First-principles data

At the PET-OMAD-S (machine-learned potential) level, half-Heusler MgAuSn shows a G_VRH of 30.83 GPa, a modulus of elasticity (Hill average) of 80.93 GPa, a C11 of 104.8 GPa, a C12 of 55.64 GPa, a C44 of 35.89 GPa and a Hill-averaged Poisson ratio of 0.313.
At the GFN1-xTB (tight binding) level, ordered Si0.5Ge0.5 (space group Imm2) shows a G_VRH of 38.78 GPa, a modulus of elasticity (Hill average) of 99.54 GPa, a Hill-averaged Poisson ratio of 0.283, a theoretical Vickers hardness (H_v, empirical model) of 5.856 GPa, a longitudinal sound speed in the polycrystalline material of 5.959 km s⁻¹ and an aggregate shear-wave velocity V_S of 3.277 km s⁻¹.
At the MACE-MPA-0 (machine-learned potential) level, Co3Pd2Si10 (space group C2/m) shows a G_VRH of 50.11 GPa, a modulus of elasticity (Hill average) of 137.1 GPa, a C11 of 238.5 GPa, a C12 of 131.0 GPa, a C13 of 144.1 GPa and a C33 of 245.1 GPa.
According to PET-OMAD-S (machine-learned potential), lanthanum dialuminide (space group Fd-3m) (on the lattice of CaAl2) has a G_VRH of 31.36 GPa, a modulus of elasticity (Hill average) of 81.95 GPa, a C11 of 136.9 GPa, a C12 of 37.49 GPa, a C44 of 22.84 GPa and a Hill-averaged Poisson ratio of 0.307. Experimentally, unstrained LaAl2 (Fd-3m) has a C11 of 144 GPa.